Calculated properties

1. gaseous Te(NH2)(NHtBu), name: amido(tert-butylamido)tellurium: binary-encounter-Bethe (BEB) theory on G0W0 levels//ωB97X-D3(BJ) (remark: not checked against measurements) total electron-impact ionization cross section at 50 eV 21.9 Å², total electron-impact ionization cross section at 70 eV 22.7 Å², total electron-impact ionization cross section at 100 eV 21.7 Å², total electron-impact ionization cross section at 200 eV 16.8 Å², total electron-impact ionization cross section at 500 eV 9.69 Å², total electron-impact ionization cross section at 1000 eV 5.83 Å²
2. one additional S atom incorporated in an amorphous W2N matrix, averaged over cells: r2SCAN meta-GGA (remark: not checked against measurements; a site's energy may be too low, if the glass itself settled; the glass itself settled at a saddle, which makes this unsure; a cell of the glass isn't fully settled; the settled glass's own saddles weren't calculated, which makes the barrier unsure; a most stable site has a host atom moved to another place, and a lower one may have been missed; an unconverged hop may be higher; leaves out a cell with no converged saddle; a learned potential made the glass) zero-point correction to the activation energy of diffusion -0.01 eV
3. amorphous oxide with a metal composition of In:Ga:Zn = 4:2:3, Zn atom (bonded to 4 O; to 5 O without the defect; 2.27 Å from the defect) at an O vacancy holding one H (charge -1; as H on metal; the missing O was bonded to 2 In and 2 Zn; nearest metals In at 1.7 Å, In at 2.1 Å, Zn at 2.3 Å, Zn at 2.3 Å and In at 3.2 Å): HSE06 on r²SCAN geometries (remark: such values missed their lab check; a learned potential made the glass; metals trap two of the electrons, and in HSE06 such forms are almost never as stable as charge +1) quadrupole coupling C_Q of ⁶⁷Zn 18.8 MHz
4. gas-phase protolysis Ru(CH2CHCH2)2(cod) + HCOOH → Ru(CH2CHCH2)(HCOO)(cod) + CH3CHCH2, cod: 1,5-cyclooctadiene: ωB97X-D3(BJ) Ru-C distance (reacting bond in the first reactant) 2.17 Å, Ru-C Mayer bond order (reacting bond in the first reactant) 1.85, Hirshfeld charge on the Ru in the first reactant 0.40 e, H-O distance (reacting bond in the second reactant) 0.97 Å, H-O Mayer bond order (reacting bond in the second reactant) 0.95
5. amorphous Ga-Zn oxide (Ga:Zn = 5:1), O atom (bonded to 3 Ga; 2.95 Å from the defect) at an O vacancy (charge 0; the missing O was bonded to 2 Ga and 1 Zn; nearest metals Ga at 1.2 Å, Ga at 1.6 Å, Zn at 2.5 Å, Ga at 3.1 Å and Ga at 3.3 Å): r2SCAN meta-GGA (remark: such values missed their lab check; a learned potential made the glass) quadrupole coupling C_Q of ¹⁷O 5.38 MHz, field-gradient asymmetry η 0.33
6. wurtzite BeO (space group P63mc), C on Be's site, charge -2, C relaxed off the site, like an interstitial beside a vacancy: r2SCAN meta-GGA distance from C to O (the nearest O among the neighbors of C and of its starting site) 1.28 Å, stretching force constant between C and O (the nearest O among the neighbors of C and of its starting site) 56.0 eV/Å², distance from C to Be (the 2 nearest Be among the neighbors of C and of its starting site) 1.67 Å, stretching force constant between C and Be (the 2 nearest Be among the neighbors of C and of its starting site) 14.9 eV/Å², distance from C to O (the 2nd nearest O among the neighbors of C and of its starting site) 2.60 Å, stretching force constant between C and O (the 2nd nearest O among the neighbors of C and of its starting site) -0.4 eV/Å²
7. bare GaAs(110), Zr atom (bonded to 3 N and 5 C, and to As of the surface) of intact adsorbed ZrCp(NMe2)3, coverage 0.74 per nm²: r²SCAN+rVV10 shortest bond length Zr-N 2.03 Å, longest bond length Zr-N 2.38 Å, shortest bond length Zr-C 2.52 Å, longest bond length Zr-C 2.57 Å, bond length Zr-As (to the surface) 3.26 Å, height above the adsorbate-free surface's top heavy atom 3.0 Å
8. reaction of [Pt(C2H3N3)(H2O)3]²⁺ with C2H3N3 in water to give [Pt(C2H3N3)2(H2O)2]²⁺ and H2O, ligand, in any protonation state: 1,2,4-triazole: ωB97M-V/SMD//B3LYP-D4 with 12 explicit outer waters (remark: this method missed its lab check; the method's mean absolute error on like measurements is 2.5 log units; a structure keeps a stray imaginary mode) log10 of the binding constant at 25 °C 10.5, standard Gibbs energy of reaction at 25 °C -59.9 kJ/mol